Calculated properties

Task: estimate the PBEsol result for Zr3CoNi2Al3 in P-62m.
Answer: C33 164.9 GPa, C44 89.66 GPa, Poisson's ratio νH in the Hill approximation 0.341, polycrystalline P-wave velocity 5.913 km/s, polycrystalline transverse sound velocity 2.905 km/s and Debye temperature (elastic) 389.6 K

Task: estimate the HSE06 result for La2RuNi3Si4 in P-4m2.
Answer: C33 181.2 GPa, C44 102.8 GPa and Poisson's ratio νH in the Hill approximation 0.241

Q: What does PBEsol give for FeAlGe in P4/nmm?
A: The C33 is 291.3 GPa, the C44 is 61.24 GPa, the Poisson's ratio νH in the Hill approximation is 0.269, the polycrystalline P-wave velocity is 6.335 km/s, the polycrystalline transverse sound velocity is 3.563 km/s and the Debye temperature (elastic) is 490.1 K.

Task: estimate the PBEsol result for CaMg5Y4 in P4/mmm.
Answer: C33 50.62 GPa, C44 35.95 GPa, Poisson's ratio νH in the Hill approximation 0.272, polycrystalline P-wave velocity 4.635 km/s, polycrystalline transverse sound velocity 2.596 km/s and Debye temperature (elastic) 285.8 K